Simulation summary

BaSr2CaZn (P4/mmm) by r2SCAN -> ωp 2.07 eV, root-mean-square Fermi velocity 3.50 ×10⁵ m/s, ρ0 × λ 43.4 ×10⁻¹⁶ Ω m², smallest intraband plasma frequency 2.01 eV, highest plasma frequency ωp in any direction 2.11 eV, electrical resistivity times electron mean free path (ρ·λ) for transport along the best axis 41.5 ×10⁻¹⁶ Ω m²
orthorhombic nickel indium antimonide Ni4InSb (Cmcm) by r2SCAN -> maximum ρλ over the transport axes 24.1 ×10⁻¹⁶ Ω m²